DFT results

ZnSc3 [I4/mmm, No. 139] / HSE06 (remark: doubtful: it relaxed to a cell whose proportions differ from the given one's by over 8%; without LO-TO splitting) / top zone-centre optical mode: 283 cm-1